formula  space group  method  computed minimum vertical band gap [eV]
C5Si3  Pm  r2SCAN+SOC  2.209